Crystal; Case; Functional; Remark; Mean interatomic distance of the C-Ti bonds to the surface [Å]; Mean Bader charge summed over the atoms of a molecule's largest adsorbed fragment [e]; Δμ per cell vs. the uninhibited surface (positive for positive end outward) [e Å]
bare TiN(100); full inhibitor layer of 1-hexyne (bound by BuCCH → C6H9* + ½ H2), 1.78 nm² cell, 5.6 molecules per nm²; r2SCAN+rVV10; "its electronic state is in doubt; the full layer is unfavourable at 200 °C and 100 Pa"; 2.06; -0.56; -0.84